Calculated properties

## shorted metal-ferroelectric-metal structure of Pca2_1 Hf0.5Zr0.5O2(111) with Ru(0001) as top and bottom electrodes, 6 cation planes thick, ordered alloy, hcp Ru strained to fit the film, abrupt single-domain model, polarization counted from cubic fluorite, with Mo in place of all the outermost cations and 1 O added for each outermost cation at its top interface, polarized away from the top interface, at the interface that the polarization points toward
r²SCAN+rVV10 results
remark: not checked against measurements
areal number density of film O to electrode Ru contacts: 6.6 per nm²
minimum distance between O in the film and Ru in the electrode: 2.05 Å
average O(film)–Ru(electrode) bond length: 2.09 Å
areal number density of film Zr to electrode Ru contacts: 17.7 per nm²
minimum distance between Zr in the film and Ru in the electrode: 2.98 Å
average Zr(film)–Ru(electrode) bond length: 3.43 Å

## shorted metal-ferroelectric-metal structure of Pca2_1 ZrO2(111) with Ru(0001) as top and bottom electrodes, 6 cation planes thick, hcp Ru strained to fit the film, abrupt single-domain model, polarization counted from cubic fluorite, with 1 O added for each outermost cation at its top interface, polarized toward the top interface, at the interface that the polarization points away from
r²SCAN+rVV10 results
remark: not checked against measurements
areal number density of film O to electrode Ru contacts: 10.9 per nm²
minimum distance between O in the film and Ru in the electrode: 1.98 Å
average O(film)–Ru(electrode) bond length: 2.17 Å
areal number density of film Zr to electrode Ru contacts: 30.6 per nm²
minimum distance between Zr in the film and Ru in the electrode: 2.97 Å
average Zr(film)–Ru(electrode) bond length: 3.42 Å